Calculated properties

With r²SCAN+rVV10 shifted to the HSE06 gap, we obtain for IrMoSe4 (iridium molybdenum selenide) in P1 a refractive index at 589 nm (perpendicular to the ac plane) of 3.66, a refractive index at 589 nm (along c) of 4.76 and a refractive index at 589 nm (along a) of 5.12.

Calculations on an AuAl2(111) contact to ML MoS2 with r²SCAN+rVV10 yield a change of vacuum level on adding the sheet of 0.359 eV.

Calculations on Co5SiB2 in I4/mcm with r²SCAN with spin–orbit coupling yield a magnetic anisotropy constant of -0.41 MJ/m³ and a magnetic anisotropy energy of -0.038 meV per magnetic atom.

Calculations on MnPd14Sn intermetallic in P4/mmm with r²SCAN with spin–orbit coupling yield an orbital moments (spins along c, Mn) of 0.014 μB and an orbital moments (spins along [110], Mn) of 0.015 μB.

Calculations on Ca2Pd3O8 in R-3m with r²SCAN yield an electron polaron mass of 2.3 m_e and a hole polaron mass of 8.7 m_e.

Calculations on MnRhSbO6 in C2/c with r²SCAN+U yield a formation energy of -1.4 eV per atom.

Calculations on AgCuHgGeTe4 in I-4 with GW (G0W0 from HSE06) yield a computed least direct gap of 0.32 eV.

With r²SCAN+rVV10, we obtain for Ba4Rh in P2/m a volume of 50 Å³ per atom.